* (11-20)-oriented Pt3B surface (P6/mmm, #191): RPBE adsorption energy of H by RPBE -0.27 eV